Calculated properties

isolated slab with 5 metal-atom layers built from bulk P21/c ZrO2 in the (-111) orientation, 1 HF adsorbed on each surface per 44 Å² cell by LDA on r²SCAN+rVV10 geometries (remark: not checked against measurements) -> surface energy (mean of both faces, relative to the crystal and free HF at 0 K) 0.52 J/m², energy relative to the bulk monoclinic (P21/c) phase and free HF at 0 K 144.5 meV per cation, energy change from the bare film (per HF taken up, negative if favorable) -2.138 eV
slab model of the antipolar orthorhombic Pbca Hf0.5Zr0.5O2 (011) surface (free-standing, 5 cation layers), clean slab, Hf and Zr on alternating planes, indexed to a 10.0 × 5.2 × 5.1 Å bulk cell by PBEsol on r²SCAN+rVV10 geometries (remark: not checked against measurements; it may have no barrier to the lower form; only metastable) -> surface energy (mean of both faces) 1.72 J/m², energy relative to the bulk monoclinic (P21/c) phase 825.3 meV per cation, magnitude of the difference between its faces' vacuum levels 0.53 eV
free-standing cubic (P-43m) HfO2(111) slab with 5 cation layers, at +3% biaxial strain, bare, held to its symmetry by r²SCAN on r²SCAN+rVV10 geometries (remark: not checked against measurements; keeps its phase only while its symmetry is held) -> surface energy (mean of both faces, relative to the equally strained crystal) 1.49 J/m², energy relative to the bulk monoclinic (P21/c) phase without strain 654.6 meV per cation, vacuum level at the polarization's positive face minus that at its negative face 0.04 eV
unsupported ultrathin film of rutile-phase TiO2 (P42/mnm) consisting of 4 cation planes parallel to (110), cell: 2×1, cell area: 38 Å², H2O uptake: 1 per face per cell by HSE06 on r²SCAN+rVV10 geometries (remark: the same calculation in r2SCAN+rVV10 missed its lab check) -> surface energy (mean of both faces, relative to the crystal and free H2O at 0 K) 0.19 J/m², energy change from the bare film (per H2O taken up, negative if favorable) -0.683 eV